AgGaHf in P-6m2
functional: PET-OMat-S (machine-learned potential)
elastic constant C44: 48.83 GPa
highest zone-centre vibration of the computed cell: 209.3 cm⁻¹
Poisson's ratio (Hill average): 0.301
longitudinal speed of sound in a polycrystal: 4.151 km/s
transverse speed of sound in a polycrystal: 2.213 km/s
elastic Debye temperature: 279.8 K

HScSe in P-6m2
functional: PET-OMat-S (machine-learned potential)
elastic constant C44: 66.70 GPa
Poisson's ratio (Hill average): 0.173
longitudinal speed of sound in a polycrystal: 5.888 km/s
transverse speed of sound in a polycrystal: 3.703 km/s
elastic Debye temperature: 503.4 K

NbW3 in Fm-3m
functional: LDA
elastic constant C44: 118.7 GPa
Poisson's ratio (Hill average): 0.305
longitudinal speed of sound in a polycrystal: 5.298 km/s
transverse speed of sound in a polycrystal: 2.805 km/s
elastic Debye temperature: 372.9 K

AlCo2IrPt2 in P4mm
functional: MACE-MPA-0 (machine-learned potential)
elastic constant C44: 136.8 GPa
Poisson's ratio (Hill average): 0.313
longitudinal speed of sound in a polycrystal: 4.900 km/s
transverse speed of sound in a polycrystal: 2.558 km/s
elastic Debye temperature: 357.1 K

AuGa3Sr in I4mm
functional: SevenNet-l3i5 (machine-learned potential)
elastic constant C44: 14.53 GPa
Poisson's ratio (Hill average): 0.389
longitudinal speed of sound in a polycrystal: 3.163 km/s
transverse speed of sound in a polycrystal: 1.347 km/s
elastic Debye temperature: 162.0 K

ordered In0.5Al0.5P0.75Sb0.25 in R3m
functional: PET-MAD-S 1.6 (machine-learned potential)
elastic constant C44: 26.46 GPa
Poisson's ratio (Hill average): 0.291
Vickers hardness (empirical estimate): 4.664 GPa
longitudinal speed of sound in a polycrystal: 5.056 km/s
transverse speed of sound in a polycrystal: 2.743 km/s
elastic Debye temperature: 310.8 K

ordered ScZn0.75Mg0.25 in R-3m
functional: PET-MAD-S 1.6 (machine-learned potential)
elastic constant C44: 36.23 GPa
Poisson's ratio (Hill average): 0.246
longitudinal speed of sound in a polycrystal: 5.315 km/s
transverse speed of sound in a polycrystal: 3.084 km/s
elastic Debye temperature: 377.9 K

MgHg2Zn2Se5 in I-4m2
functional: PET-MAD-S 1.6 (machine-learned potential)
elastic constant C44: 27.56 GPa
Poisson's ratio (Hill average): 0.331
longitudinal speed of sound in a polycrystal: 3.607 km/s
transverse speed of sound in a polycrystal: 1.813 km/s
elastic Debye temperature: 204.0 K